Calculated properties

[DFT-HSE06] BiCaO6SmSr in Pc (remark: 4f levels left out): calculated min. direct gap = 4.13 eV
[DFT-HSE06] S3Zr in P21/m: calculated min. direct gap = 2.06 eV, calculated energy gap including spin-orbit interaction = 1.92 eV; vs lab value: smallest direct gap = 2.57 eV (ZrSe3 type, single crystal, E perpendicular to b, optical absorption), optical gap = 2.08 eV (ZrSe3 type, single crystal, indirect exciton gap, E perpendicular to b, optical absorption)
[DFT-HSE06] bytízite (Cu3SbSe3): calculated min. direct gap = 1.52 eV
[DFT-HSE06] O25Pb6Ta8 in C2: calculated min. direct gap = 0.92 eV, calculated energy gap including spin-orbit interaction = 0.86 eV, density ρ = 8.76 g/cm³, ΔE vs. competing phases = 13 meV atom⁻¹
[DFT-r2SCAN] Ge3O9Y2 in P63/m: calculated min. direct gap = 4.28 eV
[DFT-HSE06] BeK2Se2 in Ibam: calculated min. direct gap = 3.98 eV
[DFT-HSE06] BeO in P42/mnm: calculated min. direct gap = 9.13 eV; vs lab value: BeO (P63mc): band gap = 10.6 eV
[DFT-HSE06] delafossite AlCuO2 in R-3m: calculated min. direct gap = 3.98 eV